Calculated properties

According to rev-vdW-DF2, an ordered monolayer of the aminosilane C12H29NSi (O-H* + R-SiMe2(NMe2) → O-SiMe2R* + HNMe2, R = octyl) on 4H-SiC(0001), with one OH on each top Si atom (2.44 molecules per nm², 1 per cell) (remark: this kind of calculation missed its lab check; on the hexagonally stacked one of this polytype's two terraces; such changes were mostly too negative; the uncoated slab has two close forms, which differ in work function) has a ΔΦ (vacuum level shift, no band bending) of -0.19 eV.
According to r2SCAN+rVV10 on rev-vdW-DF2 geometries, an ordered monolayer of the alkene C8H8 (Ge-H* + R-CH=CH2 → Ge-CH2CH2R*, R = phenyl) on Ge(111) surface whose outermost atoms are each bonded to one terminal H (3.61 molecules per nm², 2 per cell) (remark: this kind of calculation missed its lab check; such changes were mostly too negative) has a ΔΦ (vacuum level shift, no band bending) of -0.47 eV.
According to BEEF-vdW on rev-vdW-DF2 geometries, an ordered monolayer of the phosphonic acid C6H2F5O3P (R-PO(OH)2 → RPO3H* + H*, R = pentafluorophenyl, H* on a surface anion) on clean rutile SnO2(110) (2.33 molecules per nm², 1 per cell) (remark: this kind of calculation missed its lab check; sensitive to the slab's thickness; such changes were mostly too negative; protons moved, so the layer isn't quite the equation's product) has a ΔΦ (vacuum level shift, no band bending) of 0.08 eV.
According to r2SCAN+rVV10 on rev-vdW-DF2 geometries, an ordered monolayer of the amine C4H11N (R-NH2 → RNH2*, R = butyl) on bare (100)-oriented TiN surface (3.2 molecules per nm², 2 per cell) (remark: this kind of calculation missed its lab check; such changes were mostly too negative) has a work-function modification Δϕ due to the coating of -1.42 eV.